- hexagonal Zr4SiC3 [P63/mmc], phosphorus at an interstitial site (P_i): r2SCAN meta-GGA (remark: with one Si atom pushed out of its site, with the framework broken) single-atom phosphorus binding energy in the host 1.36 eV
- monoclinic Fe6Ge5(111) [C2/m], slab: large: r2SCAN meta-GGA r2SCAN-calculated oxygen adsorption energy ΔE_O 0.096 eV
- chalcopyrite copper gallium sulfide [I-42d]: the study of doping limits (r2SCAN, against HSE06's band edges) E_CBM − E_pin for n-type doping 0.71 eV, lowest Fermi level attainable by p-type doping, referenced to the VBM -0.33 eV, lower of the two doping limits, each measured into the gap from its band edge -0.33 eV
- tetragonal La3Ir2B2N3 [I4/mmm]: r2SCAN meta-GGA crystal density 9.49 g/cm3, energy relative to the most stable decomposition products 0 meV per atom, atomisation energy per atom 6.58 eV atom⁻¹, density of states at the Fermi energy 0.26 per eV per atom
- hexagonal Bi3OTe3(12-31) [P63/m]: r2SCAN+rVV10 work function 4.16 eV
- cubic MoSI [F-43m]: r2SCAN meta-GGA r2SCAN electronic dielectric constant 8.70
- gadolinite (Y2Be2FeSi2O10): HSE06 hybrid DFT calculated minimum direct band gap 4.06 eV
- AgIn3P2Te2 [P-4m2], interstitial B: r2SCAN+rVV10 lattice volume expansion due to a single boron interstitial -4.1 Å3, difference in total cell magnetic moment (with minus without one interstitial B atom) 1 μB